In2AsP [I-42d, no. 122], (1 1 0) facet | r²SCAN+rVV10 | ionization energy: 5.27 eV